Simulation summary

According to HSE06 + SOC, valence-band holes in Ca2CdAs2 (#36) has a Seebeck coefficient at 900 K and a carrier concentration of 1e+18 cm⁻³ of 621 μV/K, a Seebeck coefficient at 900 K and a carrier concentration of 1e+19 cm⁻³ of 424 μV/K, a Seebeck coefficient at 900 K and a carrier concentration of 1e+20 cm⁻³ of 238 μV/K and a Seebeck coefficient at 900 K and a carrier concentration of 1e+21 cm⁻³ of 106 μV/K.
According to r2SCAN + SOC, conduction electrons in magnesium metaniobate (MgNb2O6) (#12) has a Seebeck coefficient at 900 K and a carrier concentration of 1e+18 cm⁻³ of -853 μV/K, a Seebeck coefficient at 900 K and a carrier concentration of 1e+19 cm⁻³ of -654 μV/K, a Seebeck coefficient at 900 K and a carrier concentration of 1e+20 cm⁻³ of -456 μV/K and a Seebeck coefficient at 900 K and a carrier concentration of 1e+21 cm⁻³ of -258 μV/K.
According to r2SCAN + SOC, conduction electrons in monoclinic Cu2SiS3 (#9) has a Seebeck coefficient at 900 K and a carrier concentration of 1e+18 cm⁻³ of -686 μV/K, a Seebeck coefficient at 900 K and a carrier concentration of 1e+19 cm⁻³ of -490 μV/K, a Seebeck coefficient at 900 K and a carrier concentration of 1e+20 cm⁻³ of -307 μV/K and a Seebeck coefficient at 900 K and a carrier concentration of 1e+21 cm⁻³ of -158 μV/K.
According to HSE06 + SOC, valence-band holes in barium pyroselenite (BaSe2O5) (#14) (remark: The holes are so heavy that they may hop rather than move in bands, which the calculation assumes) has a Seebeck coefficient at 900 K and a carrier concentration of 1e+18 cm⁻³ of 822 μV/K, a Seebeck coefficient at 900 K and a carrier concentration of 1e+19 cm⁻³ of 624 μV/K, a Seebeck coefficient at 900 K and a carrier concentration of 1e+20 cm⁻³ of 425 μV/K and a Seebeck coefficient at 900 K and a carrier concentration of 1e+21 cm⁻³ of 226 μV/K.
According to r2SCAN + SOC, holes in ZnCl2 (P42/nmc) has a Seebeck coefficient at 900 K and a carrier concentration of 1e+18 cm⁻³ of 852 μV/K, a Seebeck coefficient at 900 K and a carrier concentration of 1e+19 cm⁻³ of 654 μV/K, a Seebeck coefficient at 900 K and a carrier concentration of 1e+20 cm⁻³ of 456 μV/K and a Seebeck coefficient at 900 K and a carrier concentration of 1e+21 cm⁻³ of 264 μV/K.
At the HSE06 + SOC level, conduction electrons in La2ReO5 (#87) shows a Seebeck coefficient at 900 K and a carrier concentration of 1e+18 cm⁻³ of -795 μV/K, a Seebeck coefficient at 900 K and a carrier concentration of 1e+19 cm⁻³ of -597 μV/K, a Seebeck coefficient at 900 K and a carrier concentration of 1e+20 cm⁻³ of -400 μV/K and a Seebeck coefficient at 900 K and a carrier concentration of 1e+21 cm⁻³ of -216 μV/K.
According to r2SCAN + SOC, valence-band holes in GaAl7N8 (#8) has a Seebeck coefficient at 900 K and a carrier concentration of 1e+18 cm⁻³ of 762 μV/K, a Seebeck coefficient at 900 K and a carrier concentration of 1e+19 cm⁻³ of 564 μV/K, a Seebeck coefficient at 900 K and a carrier concentration of 1e+20 cm⁻³ of 369 μV/K and a Seebeck coefficient at 900 K and a carrier concentration of 1e+21 cm⁻³ of 200 μV/K.
According to r2SCAN + SOC, electrons in CoAuS2 (R-3m) (remark: The undoped crystal's own electrons and holes change the coefficient by 10 μV/K or more up to 10¹⁹ per cm³ at 600 K and up to 10²⁰ at 900 K, and the second set's often at heavier doping and lower temperature too. Those values hang on the gap, and on giving electrons and holes the same relaxation time. r2SCAN usually makes a gap too narrow. HSE06 gives these bands a gap of 1.19 eV) has a Seebeck coefficient at 900 K and a carrier concentration of 1e+18 cm⁻³ of -189 μV/K, a Seebeck coefficient at 900 K and a carrier concentration of 1e+19 cm⁻³ of -283 μV/K, a Seebeck coefficient at 900 K and a carrier concentration of 1e+20 cm⁻³ of -337 μV/K and a Seebeck coefficient at 900 K and a carrier concentration of 1e+21 cm⁻³ of -171 μV/K.
At the HSE06 + SOC level, conduction electrons in TeSe4 (#9) shows a Seebeck coefficient at 900 K and a carrier concentration of 1e+18 cm⁻³ of -466 μV/K, a Seebeck coefficient at 900 K and a carrier concentration of 1e+19 cm⁻³ of -524 μV/K, a Seebeck coefficient at 900 K and a carrier concentration of 1e+20 cm⁻³ of -329 μV/K and a Seebeck coefficient at 900 K and a carrier concentration of 1e+21 cm⁻³ of -132 μV/K.
According to r2SCAN + SOC, holes in La3Au3Sb4 (I-43d) (remark: The undoped crystal's own electrons and holes change the coefficient by 10 μV/K or more up to 10¹⁸ per cm³ at 600 K and up to 10¹⁹ at 900 K, and the second set's often at heavier doping and lower temperature too. Those values, of which some even have their sign reversed, hang on the gap, and on giving electrons and holes the same relaxation time. r2SCAN usually makes a gap too narrow. HSE06 gives these bands a gap of 0.77 eV) has a Seebeck coefficient at 900 K and a carrier concentration of 1e+18 cm⁻³ of -234 μV/K, a Seebeck coefficient at 900 K and a carrier concentration of 1e+19 cm⁻³ of 152 μV/K, a Seebeck coefficient at 900 K and a carrier concentration of 1e+20 cm⁻³ of 331 μV/K and a Seebeck coefficient at 900 K and a carrier concentration of 1e+21 cm⁻³ of 148 μV/K.
At the r2SCAN + SOC level, electrons in CaAg2S2 (P-3m1) shows a Seebeck coefficient at 900 K and a carrier concentration of 1e+18 cm⁻³ of -445 μV/K, a Seebeck coefficient at 900 K and a carrier concentration of 1e+19 cm⁻³ of -254 μV/K and a Seebeck coefficient at 900 K and a carrier concentration of 1e+20 cm⁻³ of -99 μV/K.
At the r2SCAN + SOC level, holes in Ca2ZrSi4O12 (P21/m) shows a Seebeck coefficient at 900 K and a carrier concentration of 1e+18 cm⁻³ of 805 μV/K, a Seebeck coefficient at 900 K and a carrier concentration of 1e+19 cm⁻³ of 606 μV/K, a Seebeck coefficient at 900 K and a carrier concentration of 1e+20 cm⁻³ of 408 μV/K and a Seebeck coefficient at 900 K and a carrier concentration of 1e+21 cm⁻³ of 212 μV/K.